trigonal CF2N2Sr2 (P-3m1, No. 164) by HSE06 hybrid DFT → computed VBM–CBM gap 5.05 eV